First-principles data

formula; case; method; remark; result
reaction Al(Me-amd)(C2H5)2* → Al(Me-amd)(C2H5)* + C2H5* on Al-terminated θ-CuAl2(001); Me-amd: N,N'-dimethylacetamidinate; harmonic transition-state theory on optB88-vdW//rev-vdW-DF2; "the same calculation in rev-vdW-DF2 missed its lab check on barriers; the saddle has no imaginary mode on a rigid slab"; "log10 of the forward rate constant in s⁻¹ (200 °C) 4.5; log10 of the forward rate constant in s⁻¹ (300 °C) 5.7; log10 of the forward rate constant in s⁻¹ (400 °C) 6.5; log10 of the backward rate constant in s⁻¹ (300 °C, per site at unit coverages) 3.4; log10 of the reaction probability per collision from the gas (300 °C) -0.1"
GaN(0001), with H on three in four of the top Ga atoms; band of the Ga-H stretch of GaH bonded to three N (9 modes per cell), 1.0 nm² cell; PBEsol; the slab has an unscreened polarization field; mean length of the stretching bonds 1.554 Å